Task: estimate the PET-MAD, on structures that it relaxed and DFT didn't result for the NdMg2Ni(010) surface [Cmcm, orthorhombic] (remark: on (010), nearest to Mg and Ni).
Answer: barrier to splitting adsorbed N2 by a learned potential, which relaxed the structures 0.37 eV and energy of N2's fragments side by side by a learned potential, which relaxed the structures -3.15 eV